First-principles data

crystal	space group	system	method	result
TiHfSrBaO6	F-43m, #216	ε_biax = -2.25% in the (001) plane, all other strains zero	GGA-PBEsol	lowest optical phonon frequency at Γ (imaginary shown as negative) -126.2 cm^-1; ε_∞ (isotropic average) 5.361; n_avg (long-wavelength limit, mean over directions) 2.315; birefringence (n_e − n_o) -0.016
Al2TlKF8	Cmmm, #65	-	HSE	theoretical minimum direct energy gap 7.240 eV
InB3N4	C2/m, #12	-	rev-vdW-DF2	enthalpy of formation -0.64 eV atom⁻¹
SnZrHfS6	P3m1, #156	-	PET-OMAD-S+D3(BJ) (machine-learned potential)	lowest optical phonon frequency at Γ (imaginary shown as negative) 29.29 cm^-1